Crystal; Space group; System; Functional; Remark; Result
AlN(0001) with a 75:25 NH2/NH3 termination of the top Al atoms; -; recoil ejection of NH3 from the surface, kick along the outward normal to the group NH3 as a whole, which has 1 N-Al bond to the surface and whose N lies 0.61 Å below the highest atom, 1.00 nm² cell at 0 K, one trajectory after a recoil of 2.618 eV; r2SCAN molecular dynamics; may be off, as the trajectory didn't conserve energy well; "outward normal displacement Δz of NH3 at 10.3 fs 0.52 Å; outward normal displacement Δz of NH3 at 23.8 fs 1.04 Å; outward normal displacement Δz of NH3 at 40.3 fs 1.50 Å; outward normal displacement Δz of NH3 at 64.3 fs 2.03 Å; outward normal displacement Δz of NH3 at 89.8 fs 2.51 Å; outward normal displacement Δz of NH3 at 119.8 fs 3.01 Å"
In-Ga-Zn oxide (amorphous, 1:3:2 metal atomic ratio); -; "O atom (neighbours Zn at 1.99 Å (which has 4 O), Zn at 2.03 Å (4 O), In at 2.11 Å (5 O), In at 2.12 Å (5 O); 2.42 Å from the defect) at interstitial H (charge -1; as H on metal; nearest metals Zn at 1.8 Å, In at 2.0 Å, Zn at 2.6 Å, Ga at 2.8 Å and Ga at 2.9 Å)"; r2SCAN ΔSCF; "not checked against measurements; a learned potential made the glass; usually not the lowest form at this charge; without the cell's charged background, about 0.2 eV higher per unit of positive charge"; O 1s binding energy relative to the average for oxygen in the defect-free film -0.83 eV
α-gallium mononitride; -; point defect Ta_i, charge +3, no free-carrier scattering, 1e20 defects/cm³, averaged over directions; HSE06 (partly with r2SCAN force constants) + T-matrix and Boltzmann transport; "the same calculation in r2SCAN missed its lab check on dopants that give free carriers; the defect's scattering is probably a little low; rough, as a distortion around the defect is nearly unstable"; "lattice thermal conductivity κL at 200 K 50.6 W m⁻¹ K⁻¹; lattice thermal conductivity κL at 400 K 38.7 W m⁻¹ K⁻¹; lattice thermal conductivity κL at 600 K 32.4 W m⁻¹ K⁻¹"
aqueous conversion of [CeF3(OH)(H2O)2]⁻ (roughly octahedral, doublet) to [CeF3(OH)(H2O)]⁻ (trigonal bipyramidal, doublet); -; balanced by liquid water; LC-ωPBE-D3(BJ)/SMD//B3LYP-D4 with no outer waters; not checked against measurements; ΔG⦵ at 25 °C -7.5 kJ/mol
Al–N bond oxidation in Al(OH)2(H2O)-NH2 (AlN cluster model) by aqueous Br2; -; 3 further explicit waters, etchant at 1 mol/L, multistep oxidation; r2SCAN-D4/SMD//B3LYP-D4; "this method missed its lab check; includes the metal's uptake of water; the metal may hold too few waters"; "reactant-complex free energy at 25 °C, referenced to the free reactants 12.7 kJ/mol; relative Gibbs energy of TS1 (N-Br formation, 25 °C, separated reactants taken as zero) 93.7 kJ/mol; Gibbs free energy of Int-1 referenced to reactants at infinite separation, bond whole, no new group besides water on the metal, T = 25 °C 9.0 kJ/mol; free energy of the second intermediate with respect to the isolated reactants (bond unbroken, oxidant already split, no added non-aqua ligand on the metal), 25 °C 9.3 kJ/mol; Gibbs energy ΔG of the post-reactive complex relative to the reactants at infinite separation (25 °C) 3.4 kJ/mol"
a-In-Ga-O (cation ratio In:Ga = 1:2); -; "O atom (bonded to 3 Ga; 3.11 Å from the defect) at an O vacancy (charge 0; the missing O was bonded to 3 Ga; nearest metals Ga at 1.5 Å, Ga at 1.5 Å, Ga at 2.4 Å, Ga at 3.0 Å and Ga at 3.0 Å)"; r2SCAN meta-GGA; "such values missed their lab check; a learned potential made the glass"; "C_Q (e²qQ/h) of ¹⁷O 6.62 MHz; asymmetry parameter of the nuclear quadrupole interaction 0.18"
initially clean anatase TiO2(001) after adsorption of 5.5 HCl/nm²; -; 1.28 nm² cell; r2SCAN+rVV10; "a rebuilt layer, which a real surface needn't reach; from a provisional projection; the starting surface has a lower form"; "average Cl–Ti ICOHP of added Cl bonded to 1 Ti -3.26 eV; ICOBI_avg (Cl–Ti) for added Cl with 1 Cl–Ti bonds 0.61"
reaction 59/6 NiAl(s) + Ni(dmap)2(g) → 13/6 Ni5Al3(s) + 2/3 Al2O3(s) + 2 AlN(s) + 4 C(s) + 6 CH4(g); -; dmap: 1-dimethylamino-2-propoxide; r2SCAN+rVV10//rev-vdW-DF2; this method missed its lab check, putting depositions too far uphill; "ΔE_rxn (electronic) -13.57 eV; free energy change of the reaction at 200 °C, 1 bar of each gas -17.03 eV; free energy change of the reaction at 300 °C, 1 bar of each gas -17.64 eV; free energy change of the reaction at 400 °C, 1 bar of each gas -18.23 eV"
amorphous In-Ga-Zn oxide (In:Ga:Zn = 1:1:4); -; "O atom (bonded to 1 In, 2 Ga and 1 Zn; 2.83 Å from the defect) at an O vacancy holding one H (charge -1; as H on metal; the missing O was bonded to 1 In and 2 Zn; nearest metals Zn at 1.6 Å, Zn at 1.8 Å, In at 1.8 Å, In at 2.8 Å and Zn at 2.8 Å)"; LAK on r2SCAN geometries; "such values missed their lab check; a learned potential made the glass; metals trap two of the electrons, and in HSE06 such forms are almost never as stable as charge +1"; C_Q (e²qQ/h) of ¹⁷O 3.34 MHz
monoclinic ZrO2; P21/c; C on O's site next to Ge on Zr's site, charge +1, spin 1/2, on the O site with 4 Zr at a mean 2.21 Å, about C1 symmetry, nucleus: Zr with 7 O at 2.01 to 2.43 Å, 3.39 Å from the atom with the most spin; DD-PBE0 on HSE06 geometries; "this charge is never the stable one; the isotropic part is numerically unsure by about 3 MHz; the isotropic part lacks core polarization"; ⁹¹Zr isotropic hyperfine coupling constant -5.87 MHz
surface reaction MoBr4_ads → MoBr3_ads + Br_ads on Mo(110) with 10.7 × 10¹⁴ cm⁻² of preadsorbed CO; -; 1.12 nm² cell; optB88-vdW//rev-vdW-DF2; "the same calculation in rev-vdW-DF2 missed its lab check on clean surfaces' barriers; it may split as it lands; a ligand has nearly left the adsorbed molecule"; activation energy (Ea) relative to the adsorbed reactant state 0.38 eV
elementary step Ir(CH2CHCH2)(CO)3* → Ir(CO)3* + CH2CHCH2* over Ir(111) in the presence of 5.6 preadsorbed CO species per nm²; -; 1.61 nm² cell; r2SCAN+rVV10//rev-vdW-DF2; "the same calculation in rev-vdW-DF2 missed its lab check on clean surfaces' barriers; the barrier may be far too high, as the path may not begin at the reactant's lowest pose"; "transition-state energy referenced to the vapour-phase reactant -2.74 eV; transition-state destabilization relative to the clean surface, both energies referenced to the gas (positive = less stable) 1.27 eV"
H-terminated Si0.5Ge0.5(100)-(2×1) (one H per dimer atom) after addition of 3.3 HCl per nm²; -; recoil ejection of GeHSiCl3 from the surface, kick along the outward normal to the group GeHSiCl3 as a whole, which has 1 Ge-Ge and 1 Ge-Si bonds to the surface and whose Ge lies 3.46 Å below the highest atom, 1.22 nm² cell at 0 K, one trajectory after a recoil of 9.963 eV; r2SCAN molecular dynamics; -; "ΔE_pot at 18.39 fs 0.72 eV; ΔE_pot at 35.99 fs 1.82 eV; ΔE_pot at 55.79 fs 3.04 eV; ΔE_pot at 90.99 fs 4.95 eV; ΔE_pot at 126.19 fs 5.93 eV; ΔE_pot at 137.19 fs 6.14 eV"
amorphous In-Zn oxide (In:Zn = 1:5); -; Zn atom (bonded to 4 O at 1.98 to 2.00 Å), defect-free, quenched sample 3; r2SCAN with semicore states; "such values missed their lab check; a learned potential made the glass; the sign means little, as η is near 1"; ⁶⁷Zn quadrupolar coupling constant C_Q 7.3 MHz
diffusion of the pair of substitutional Si and a vacancy on Rh sites in bulk CsCl-type RhAl; -; -; DFT (PBEsol); not checked against measurements; diffusion barrier 3.45 eV
lateral Sn diffusion within the coincidence-lattice interface of Rh(111) on Ti-terminated TiN(111); -; matched at 16:13 surface cells, rotated by 13.9°, TiN strained by -0.4% and -0.4%; r2SCAN meta-GGA; "this method missed its lab check; an idealized interface; metastable, as the host can rebuild around the defect"; segregation energy referenced to the solute's lowest-energy site in bulk Rh (negative values favor segregation) -0.21 eV